Computed values

According to PBEsol (partly with r2SCAN force constants) + T-matrix and Boltzmann transport, an interstitial O atom (O(i)) in 4H-CSi (P63mc, #186) (4H polytype, -2 charge state, defect concentration 1×10²⁰ cm⁻³, free-carrier scattering neglected) (remark: the same calculation in r2SCAN missed its lab check on dopants that give free carriers; the defect's scattering is probably a little low) has a 300 K lattice thermal conductivity k_⊥c of 266 W/m-K and a lattice thermal conductivity along the c axis at 300 K of 234 W/m-K.

At the r2SCAN on r2SCAN+rVV10 geometries level, one He atom in BPSG dielectric containing three boron and two phosphorus atoms per 14 silicon atoms (represented by Si28B6P4O75) (bottleneck in one cell, ring of 7 Si + 1 B + 3 P + 11 O, center 2.42 Å from the closest atom of the pristine glass, closest contact d(He–O) = 2.48 Å) (remark: not checked against measurements; the glass is a bond-switching model) shows a permeation barrier (highest point on the lowest-barrier path through the glass, relative to the free gas) of 0.16 eV and a migration energy E_m (deepest site to the peak of the lowest-barrier path across the glass) of 0.17 eV.

At the PBE0-D3(BJ) level, gaseous GeEtCl3 shows a permanent dipole moment of 3.05 D, a HOMO level of -8.92 eV, a calculated HOMO–LUMO gap of 7.58 eV, a zero point energy of 183.9 kJ/mol, a standard molar entropy at 298 K of 403 J/(mol K) and a harmonic wavenumber of the strongest infrared band of 432 1/cm.

According to DD-PBE0 on HSE06 geometries, a Fe substitutional on Zr (FeZr) in monoclinic O2Zr (P21/c, #14) (charge -1, spin 5/2, about C1 symmetry, nucleus: Zr with 7 O at 2.03 to 2.31 Å, 3.83 Å from the atom with the most spin) (remark: not checked against measurements) has a quadrupolar coupling constant of ⁹¹Zr of -24.9 MHz.